The (100) surface of In3GaAlSb5 in Imm2 (9.0 Å film) was studied in HISS, where its theoretical bandgap equals 1.4 eV.

Within r²SCAN, a (001) film of VRh (about 13 Å thick (on the ordered crystal's own axes), with Ir for the outermost Rh) is found to have a theoretical bandgap of 0.0 eV.

Within vdW-DF3-opt1, the (100) facet of HgK2GeSe4 in No. 121 (film thickness 15.9 Å) is found to have a theoretical bandgap of 1.5 eV.

The (10-10) facet of ZnRh3La2 in No. 194 (film thickness 14.5 Å) was studied in r²SCAN, where its theoretical bandgap equals 0.0 eV.